CuGaS2 [R3m] by PBE → density 4.588 g/cm^3, mean NN distance 2.337 angstrom, length of lattice vector a 3.744 angstrom, c-axis length 17.66 angstrom, minimum Cu–neighbor distance d_min 2.301 angstrom; vs observed: CuGaS2 (chalcopyrite, I-42d): density = 4.35 g/cm³
Au₇Mo [Im-3m] by PBE → density 16.94 g/cm^3, mean NN distance 2.863 angstrom, length of lattice vector a 6.612 angstrom, avg. NN distance at the Mo site (8 neighbors) 2.863 angstrom
NaPO₃ [R3m] by rev-vdW-DF2 → density 2.337 g/cm^3, mean NN distance 1.659 angstrom, length of lattice vector a 5.564 angstrom, c-axis length 8.107 angstrom; vs observed: NaPO3 (Pnma): density = 2.49 g/cm³
ZnS [P6₃/mmc] by PBEsol → density 5.054 g/cm^3, mean NN distance 2.520 angstrom, length of lattice vector a 3.565 angstrom, c-axis length 5.816 angstrom, minimum Zn–neighbor distance d_min 2.520 angstrom; vs observed: ZnS (phase not stated): density = 4.09 g/cm³ (300 K)